Computed values

MgZnO2 (P-6m2, no. 187), -3% equibiaxial strain in (0001) | rigid-ion Morse (force field) | strain energy 20.41 meV per atom | mean in-plane stress σ_∥ (positive = tensile) -10.75 GPa